DFT results

Q: What does PET-OMAD-S (machine-learned potential) give for tetragonal CaIr₂Zn₄ [I4/mmm, no. 139]?
A: The isotropic shear modulus μ (Hill approximation) is 49.07 GPa, the aggregate Young's modulus Y (VRH) is 131.8 GPa, the elastic stiffness constant C11 is 183.3 GPa, the elastic stiffness constant C12 is 134.3 GPa, the elastic stiffness constant C13 is 92.30 GPa and the elastic stiffness constant C33 is 258.6 GPa.

Task: estimate the HSE06 result for rock-salt CaTe.
Answer: isotropic shear modulus μ (Hill approximation) 25.45 GPa, aggregate Young's modulus Y (VRH) 62.78 GPa, elastic stiffness constant C44 19.86 GPa, ν_VRH 0.234, v_L (polycrystal) 4.133 km/s and transverse elastic wave velocity in the polycrystal 2.437 km/s

Q: What does PET-OMat-S (machine-learned potential) give for tetragonal WPd₁₂Sn₃ [P4/mmm, no. 123]?
A: The isotropic shear modulus μ (Hill approximation) is 61.13 GPa, the aggregate Young's modulus Y (VRH) is 162.2 GPa, the elastic stiffness constant C11 is 224.2 GPa, the elastic stiffness constant C12 is 123.4 GPa, the elastic stiffness constant C13 is 123.0 GPa and the elastic stiffness constant C33 is 212.8 GPa.

Q: What does MACE-MPA-0 (machine-learned potential) give for tetragonal WPd₄ [I4/m, no. 87]?
A: The isotropic shear modulus μ (Hill approximation) is 84.97 GPa, the aggregate Young's modulus Y (VRH) is 225.0 GPa, the elastic stiffness constant C11 is 296.2 GPa, the elastic stiffness constant C12 is 148.8 GPa, the elastic stiffness constant C13 is 187.1 GPa and the elastic stiffness constant C33 is 278.3 GPa.

Q: What does PET-MAD-S 1.6 (machine-learned potential) give for orthorhombic V₂Al₂B [Amm2, no. 38]?
A: The isotropic shear modulus μ (Hill approximation) is 67.10 GPa, the aggregate Young's modulus Y (VRH) is 171.7 GPa, the highest zone-center phonon frequency of the computed cell is 603.0 1/cm, the ν_VRH is 0.280, the v_L (polycrystal) is 7.278 km/s and the transverse elastic wave velocity in the polycrystal is 4.026 km/s.

Q: What does PET-OMat-S (machine-learned potential) give for tetragonal GdCo₉Si₂ [I4₁/amd, no. 141]?
A: The isotropic shear modulus μ (Hill approximation) is 75.50 GPa, the aggregate Young's modulus Y (VRH) is 195.6 GPa, the elastic stiffness constant C11 is 263.4 GPa, the elastic stiffness constant C12 is 119.0 GPa, the elastic stiffness constant C13 is 100.5 GPa and the elastic stiffness constant C33 is 268.6 GPa.

Task: estimate the PET-OMat-S (machine-learned potential) result for tetragonal MgRh₂Zn₂ [P4/mbm, no. 127].
Answer: isotropic shear modulus μ (Hill approximation) 48.99 GPa, aggregate Young's modulus Y (VRH) 130.7 GPa, elastic stiffness constant C11 169.3 GPa, elastic stiffness constant C12 115.6 GPa, elastic stiffness constant C13 100.7 GPa and elastic stiffness constant C33 212.7 GPa

Q: What does SevenNet-0 (machine-learned potential) give for tetragonal Sr₄CaBi₂O₂ [P4/mmm, no. 123]?
A: The isotropic shear modulus μ (Hill approximation) is 16.95 GPa, the aggregate Young's modulus Y (VRH) is 44.39 GPa, the elastic stiffness constant C11 is 59.10 GPa, the elastic stiffness constant C12 is 42.04 GPa, the elastic stiffness constant C13 is 23.68 GPa and the elastic stiffness constant C33 is 55.81 GPa.

Q: What does r²SCAN give for tetragonal RbAlF₂Cl₂ [P4/mmm, no. 123]?
A: The isotropic shear modulus μ (Hill approximation) is 37.82 GPa, the aggregate Young's modulus Y (VRH) is 93.45 GPa, the elastic stiffness constant C11 is 137.0 GPa, the elastic stiffness constant C12 is 23.04 GPa, the elastic stiffness constant C13 is 32.06 GPa and the elastic stiffness constant C33 is 88.93 GPa.

Task: estimate the MACE-MPA-0 (machine-learned potential) result for LiCdInTe2Se [P1].
Answer: isotropic shear modulus μ (Hill approximation) 12.96 GPa, aggregate Young's modulus Y (VRH) 33.66 GPa, mixing energy relative to LiCdInSe₃ and LiCdInTe₃ in the Cm structure -10.94 meV per atom, ν_VRH 0.298, v_L (polycrystal) 3.034 km/s and transverse elastic wave velocity in the polycrystal 1.627 km/s

Q: What does rVV10 give for Pt3NiO8 [R-3m]?
A: The isotropic shear modulus μ (Hill approximation) is 42.56 GPa, the aggregate Young's modulus Y (VRH) is 108.9 GPa, the elastic stiffness constant C11 is 314.5 GPa, the elastic stiffness constant C12 is 87.71 GPa and the elastic stiffness constant C13 is 31.67 GPa.

Task: estimate the PBEsol result for AgAlSeS [I212121] (remark: doubtful: the cell is unstable against strain in DFT).
Answer: isotropic shear modulus μ (Hill approximation) 15.38 GPa, aggregate Young's modulus Y (VRH) 42.86 GPa, ν_VRH 0.393, v_L (polycrystal) 4.369 km/s, transverse elastic wave velocity in the polycrystal 1.832 km/s and elastic Debye temperature θ_D 219.2 K